First-principles data

| Formula | Space group | Case | Functional | Remark | Result | lab value |
|---|---|---|---|---|---|---|
| pentatitanium trisilicide | P63/mcm | - | r²SCAN | - | energy of formation -0.80 eV per atom | formation enthalpy -138.4 kcal/mol (298 K) |
| Cs3NbCl8 | P63mc | (11-22) surface | r2SCAN+rVV10 | perhaps lowered by a distortion | surface energy 0.25 J/m² | - |